DFT results

We ran TM on Cs2KVBr6 (Fm-3m) and found that its energy of formation is -1.67 eV/atom.